First-principles data

[DFT-r2SCAN] YPt3B (space group P21/m): states at the Fermi level per eV per atom of its element (Y 4d) = 0.29, states at the Fermi level per eV per atom of its element (Pt 5d) = 0.13, states at the Fermi level per eV per atom of its element (B 2p) = 0.19
[DFT-r2SCAN] Ni3GeP (space group Cm): states at the Fermi level per eV per atom of its element (Ni 3d) = 0.51, states at the Fermi level per eV per atom of its element (Ge 4s) = 0.064, states at the Fermi level per eV per atom of its element (Ge 4p) = 0.28, states at the Fermi level per eV per atom of its element (P 3p) = 0.35